Simulation summary

Q: What does r2SCAN0 give for ordered Cs0.6Na0.2Li0.2F (space group Cm, #8)?
A: The calculated Eg is 9.04 eV.